| Formula | Symmetry | Method | Electrons per atom (filled shells, Rb 4p) | Band centre from the valence band top (filled shells, Rb 4p) [eV] | Electrons per atom (filled shells, Nb 4d) | Electrons per atom (filled shells, S 3p) | Band centre from the valence band top (filled shells, S 3p) [eV] | Electrons per atom (filled shells, Cl 3p) |
|---|---|---|---|---|---|---|---|---|
| Rb5NbS4Cl2 | Amm2 | r2SCAN+rVV10 | 6.0 | -10.01 | 3.8 | 4.9 | -1.24 | 5.8 |